Crystal & Symmetry & Case & Theory & Remark & Tungsten-183 isotropic HFCC [MHz] \\
\hline
HfZrO4 (hafnium zirconate) & Pc & W–Al complex (W_Hf–Al_Zr), polar orthorhombic phase, Hf and Zr in alternate (001) planes, charge -1, spin 1, about C1 symmetry, nucleus: W with 7 O at 2.02 to 2.27 Å, part of the defect and with the most spin & HSE06 hybrid DFT & transition-metal guests' couplings missed their lab check; much of the isotropic part may be the PAW potential's error; the PAW potential made test molecules' isotropic parts too large; the orbital term is left out, and may be large; the isotropic part lacks core polarization; in a test radical the isotropic part was over 25% off the all-electron value & -183 \\